Calculated properties

## Ga4Cu4NiIr in P4mm
SevenNet-l3i5 (machine-learned potential) results
volume: 13 Å³ per atom

## Al3AsSb2 in Imm2, -3% biaxial strain parallel to (001)
PBE results
volume: 27 Å³ per atom

## Pd3PtNiSi5 in P4mm
PET-OMat-S (machine-learned potential) results
volume: 14 Å³ per atom

## V4AgLuO12 in P-1
PBEsol results
volume: 15 Å³ per atom